With ωB97M-V/SMD//B3LYP-D4 with no outer waters, we obtain for the water-solvated [MoF(OH)2(H2O)3] complex (octahedral, quartet) a partial charge on Mo from IAO population analysis of 1.46 e, an IAO charge on the F ligand of -0.69 e, an IAO group charge averaged over the water ligands of 0.15 e, a ⟨q_IAO⟩ of the OH ligands of -0.61 e, an IAO charge on the most positive H of 0.438 e and a Mo atomic spin density of 2.79.
Calculations on [MoO4]2− in water (tetrahedral, singlet) with ωB97M-V/SMD//B3LYP-D4 with no outer waters yield a partial charge on Mo from IAO population analysis of 1.81 e and a mean IAO charge per oxido ligand of -0.95 e.